First-principles data

We ran HSE12s on SnSrTl2Te4 (I-42m, tetragonal) and found that its theoretical lowest direct band-gap energy E_dir is 1.155 eV.
When GaAl3N3P (Amm2) is calculated with hybrid DFT (HSE06), the theoretical lowest direct band-gap energy E_dir is 0.403 eV and the hole effective mass mh* harmonically averaged over directions is 0.335 m_0.
When Ti2HfS6 (P-31m, trigonal) (-1.5% biaxial strain in the (0001) plane) is calculated with HSE06+D3(BJ), the theoretical lowest direct band-gap energy E_dir is 1.483 eV, the E_strain is 5.372 meV atom⁻¹ and the mean in-plane normal stress in the tension-positive convention is -3.097 GPa.
We ran hybrid DFT (HSE06) on GaB3As2PSb (Cm, monoclinic) and found that its theoretical lowest direct band-gap energy E_dir is 0.469 eV and its hole effective mass mh* harmonically averaged over directions is 0.209 m_0.
We ran r2SCAN+rVV10 on AlK2O2F (P-3m1, trigonal) and found that its theoretical lowest direct band-gap energy E_dir is 5.300 eV.
We ran CAM-B3LYP on In3Ga5P2As6 (R3m) (-0.8% biaxial strain in the (0001) plane) and found that its theoretical lowest direct band-gap energy E_dir is 2.986 eV, its E_strain is 1.603 meV atom⁻¹ and its mean in-plane normal stress in the tension-positive convention is -1.348 GPa.
When Be2MgTe3 (Cc, monoclinic) is calculated with hybrid DFT (HSE06), the theoretical lowest direct band-gap energy E_dir is 3.132 eV.
We ran hybrid DFT (HSE06) on BiScO3 (Cc, monoclinic) (+1.5% biaxial strain in the (100) plane) and found that its theoretical lowest direct band-gap energy E_dir is 4.019 eV.